With Meep, on PBEsol with the gap of HSE06, we obtain for SnRhMgSc (No. 216) (gap: HSE06, wavelength: 365, period: 100, width: 30, height: 150) an extinction ratio of the wire grid at 365 nm of 55.0 dB and a WGP transmittance at 365 nm of 57 %.
Calculations on V4CrRu (Cmmm) with r²SCAN yield a calculated band gap Eg of 0.00 eV.
Calculations on PdKCsC2 (No. 12) (temperature: 300) with Boltzmann equation in r2SCAN yield a lattice thermal conductivity (κxx + κyy + κzz)/3 at 300 K (r2SCAN, BTE) of 3.90 W/m-K, a lattice thermal conductivity along the least conductive direction at 300 K (BTE, r2SCAN) of 0.92 W/m-K, a lattice thermal conductivity anisotropy ratio κ_max/κ_min at 300 K (BTE, r2SCAN) of 10.66, a mean phonon Γ/ω (r2SCAN, 300 K) of 4.1 % and a relative coherence contribution to the lattice thermal conductivity at 300 K (r2SCAN) of 8.00 %.
With r²SCAN, we obtain for the TiBa2O4(100) surface (No. 42) an ionization potential (IP) of 3.40 eV.